Calculated properties

r2SCAN molecular dynamics predicts that the recoil ejection of OH from the surface of β-Si3N4(0001) with 6.0 OH and 6.0 NH per nm² (kick along the outward normal to the group OH as a whole, which has 1 O-Si bond to the surface and whose O is outermost, 1.50 nm² cell at 0 K, one trajectory after a recoil of 7.048 eV) has a force pulling the OH back (at 6.14 fs) of 4.11 eV/Å, a force pulling the OH back (at 12.84 fs) of 3.68 eV/Å, a force pulling the OH back (at 22.07 fs) of 2.80 eV/Å, a force pulling the OH back (at 35.57 fs) of 1.14 eV/Å and a force pulling the OH back (at 52.07 fs) of 0.45 eV/Å.
r2SCAN molecular dynamics predicts that the recoil ejection of OH from the surface of hydroxylated monoclinic HfO2(-111), with 2.3 terminal OH and 2.3 bridging OH per nm² (6.542 eV of recoil energy imparted along the outward normal to the entire OH moiety, attached via 1 O–Hf bond with its O lying 0.57 Å beneath the topmost atom, 1.31 nm² simulation cell, 0 K, single run) has a force pulling the OH back (at 6.45 fs) of 3.09 eV/Å, a force pulling the OH back (at 13.8 fs) of 2.49 eV/Å, a force pulling the OH back (at 22.34 fs) of 1.66 eV/Å, a force pulling the OH back (at 31.34 fs) of 1.14 eV/Å, a force pulling the OH back (at 41.84 fs) of 0.86 eV/Å and a force pulling the OH back (at 53.84 fs) of 0.50 eV/Å.